With DFT-HSE06, we obtain for BaTeF6 in Fm-3m a formation energy per atom of -2.83 eV/atom.
With DFT-r2SCAN, we obtain for EuScZn4 in Pmmm, No. 47 a formation energy per atom of -0.32 eV/atom.
Calculations on SnGe5 in P63mc, No. 186 with WC (remark: doubtful: it includes the strain energy of another functional's geometry) yield a formation energy per atom of 0.05 eV/atom.
With DFT-PBEsol, we obtain for CsHS3 in P21, No. 4 a formation energy per atom of -0.52 eV/atom.
With DFT-PBEsol, we obtain for MgVN2 in R-3m, No. 166 a formation energy per atom of -1.08 eV/atom.
With DFT-HSE06, we obtain for ordered V2In0.5Al0.5C in P-6m2, No. 187 a formation energy per atom of -0.54 eV/atom.
Calculations on FeGa2Se4 in I-42m, No. 121 with DFT-r2SCAN yield a formation energy per atom of -0.62 eV/atom.
Calculations on Be3CdZn3Te7 in R3m with DFT-r2SCAN yield a formation energy per atom of -0.47 eV/atom.
Calculations on ordered YP0.75Sb0.25 in Cmmm, No. 65 with DFT-r2SCAN yield a formation energy per atom of -1.72 eV/atom.
Calculations on CaZr2SO8 in Cmmm, No. 65 with DFT-PBEsol yield a formation energy per atom of -2.45 eV/atom.
With PET-OMat-S (machine-learned potential), we obtain for TaNb2P5 in Cmc21 a formation energy per atom of -0.36 eV/atom.
With r²SCAN+SOC, we obtain for YInF4 in C2/c, No. 15 (remark: doubtful: it includes the strain energy of another functional's geometry) a formation energy per atom of -3.52 eV/atom.